DFT results

HfTaTe4, sheet, +2% biaxial strain in its plane / GGA-PBEsol / vacuum work function: 4.58 eV
TiPO3, sheet / GGA-PBEsol / vacuum work function: 4.54 eV